{"compound": "Ga at the Σ7 (321)[-111] symmetric tilt grain boundary in fcc Al", "system": "substituting for Al 1.8 Å from the boundary plane, one solute atom per 1.19 nm²", "method": "r²SCAN", "remark": "this method missed its lab check", "solute binding energy relative to a substitutional site in bulk Al, negative if bound [eV]": -0.18}